Formula & System & Functional & Remark & Bader atomic charge Q of the attacked arsenic centre [e] & QTAIM charge of the leaving As atom [e] & net atomic charge of the molecule's attacking H from Bader analysis [e] & QTAIM charge of the transferred H atom [e] \\
\hline
non-crystalline As$_2$Se$_3$ & reaction As-As + H2 → As-H + H-As of one molecule with one As-As bond, at one 2.54 Å bond picked for a low product, with the attacked As bonded to 2 Se and 1 As, and the leaving As to 2 Se and 1 As at angles of 84° and 114° to the bond, in the product & r²SCAN+rVV10 & a learned potential made the glass & 0.57 & 0.58 & -0.23 & -0.20 \\